Simulation summary

rhombohedral perovskite LaAlO₃, N_O-Sr_La pair
functional: r²SCAN
remark: the host may rearrange around N_O–Sr_La(+1)
metastable trap level Et − Ev (0/+): 0.46 eV